Computed values

Calculations on CdZn3Se2Te2 (Cmm2) with PET-OMAD-S (machine-learned potential) yield an energy of formation of -0.49 eV per atom. With PBEsol, we obtain for Nb6PtAu (Pm-3) an energy of formation of -0.27 eV per atom. With PET-OMat-S (machine-learned potential), we obtain for Zn2Ge2As3P (C2) an energy of formation of -0.17 eV per atom. Calculations on La3Y3Nb2O14 (C2) with rSCAN (remark: doubtful: it includes the strain energy of another functional's geometry) yield an energy of formation of -3.67 eV per atom.